Calculated properties

TASK run on near-interfacial H_i defect in an a-SiO2/a-InGaZnO4 stack, within amorphous InGaZnO4, 4.0 Å off interface 2, attached to 1 O in charge state q = +1, to 1 Ga in charge state q = -1 (remark: one site in one model; one charge is only metastable; the glass itself may hold the carrier; its depth differs with its charge; the same calculation in HSE06 missed its lab check) finished: thermodynamic charge-state transition energy (+1/-1) measured from the valence band top of amorphous InGaZnO4 = 2.82 eV